gaseous Ag(NH3), name: amminesilver / ωB97X-D3(BJ) / zero-point energy: 0.994 eV / lowest harmonic wavenumber: 178 cm-1 / highest harmonic wavenumber: 3634 cm-1